r2SCAN meta-GGA predicts that LiTa3N4 [Pnnm] has a magnetic moment of 0.00 μB/atom.
r2SCAN meta-GGA predicts that Zn3WO5 [Cmc21] has a magnetic moment of 0.00 μB/atom.
r2SCAN+rVV10 predicts that NiAuO2(NO3) [P21/c] has a magnetic moment of 0.00 μB/atom.
r2SCAN meta-GGA predicts that Cu4MgO5 [I4/m] has a magnetic moment of 0.00 μB/atom.
r2SCAN meta-GGA gives NbMn4Ga2C3 [R-3m] a magnetic moment of 0.07 μB/atom.
r2SCAN meta-GGA predicts that NiNb2N4 [C2/m] (remark: the magnetic order is undecided) has a magnetic moment of 0.03 μB/atom.
r2SCAN+U predicts that Cu5Co13O24 [C2] has a magnetic moment of 0.00 μB/atom.
r2SCAN+rVV10 gives γ-cuprous iodide [F-43m] a magnetic moment of 0.00 μB/atom.
r2SCAN+rVV10 predicts that rock salt calcium monotelluride has a magnetic moment of 0.00 μB/atom.
r2SCAN+rVV10 predicts that Ga3CrTe6 [P2/c] (remark: the magnetic order is undecided) has a magnetic moment of 0.30 μB/atom.
r2SCAN+rVV10 predicts that Bi3SbTe6 [P-3m1] has a magnetic moment of 0.00 μB/atom.
r2SCAN meta-GGA predicts that YCoHfN3 [C2/m] (remark: the magnetic order is undecided) has a magnetic moment of 0.17 μB/atom.
r2SCAN+U gives Ti2O3 [C2] a magnetic moment of 0.00 μB/atom.
r2SCAN+rVV10 gives BaYCuTe3 [Cmcm] a magnetic moment of 0.00 μB/atom.
r2SCAN meta-GGA predicts that TaW2Ge [P4/nmm] has a magnetic moment of 0.00 μB/atom.
r2SCAN meta-GGA gives palladium aluminate [P21/c] a magnetic moment of 0.00 μB/atom.
r2SCAN meta-GGA predicts that AlSnF7 [P3121] has a magnetic moment of 0.00 μB/atom.
r2SCAN meta-GGA gives CaIr2O5 [P2/m] a magnetic moment of 0.01 μB/atom.
r2SCAN meta-GGA gives LiAl2NbO6 [R3] a magnetic moment of 0.00 μB/atom.
r2SCAN+rVV10 gives Bi2SnS5 [C2/m] a magnetic moment of 0.00 μB/atom.
r2SCAN meta-GGA gives SrMo2O5 [R3m] a magnetic moment of 0.00 μB/atom.
r2SCAN+rVV10 gives Y2Te2S [Pmmn] a magnetic moment of 0.00 μB/atom.
r2SCAN+rVV10 gives CoGaTaS5 [P-3m1] (remark: the magnetic order is undecided) a magnetic moment of 0.15 μB/atom.
r2SCAN meta-GGA gives Ba3V4Ag3 [P-1] a magnetic moment of 0.00 μB/atom.
r2SCAN meta-GGA gives NaTiHg [P21/m] a magnetic moment of 0.00 μB/atom.
r2SCAN meta-GGA predicts that Tl2Se2O7 [P1] has a magnetic moment of 0.00 μB/atom.
r2SCAN+U gives Mn2TiWO6 [P21/c] a magnetic moment of 0.00 μB/atom.
r2SCAN+rVV10 gives ScBi [P63/mmc] a magnetic moment of 0.00 μB/atom.
r2SCAN meta-GGA predicts that CaCuMgVSe4 [P1] (remark: the magnetic order is undecided) has a magnetic moment of 0.25 μB/atom.
r2SCAN+rVV10 predicts that TaNb2Se5 [P1] (remark: the magnetic order is undecided) has a magnetic moment of 0.01 μB/atom.
r2SCAN meta-GGA predicts that Ti3Nb2Mn5 [Amm2] (remark: the magnetic order is undecided) has a magnetic moment of 0.25 μB/atom.
r2SCAN+rVV10 gives Al2MoTe4 [P422] a magnetic moment of 0.00 μB/atom.